{"compound": "Ag2Au2Sn", "space_group": "Cm", "method": "r2SCAN-L", "remark": "doubtful: it includes the strain energy of another functional's geometry", "enthalpy of mixing ΔH_mix from the I4/m end members Ag4Sn and Au4Sn [meV atom⁻¹]": -41.87}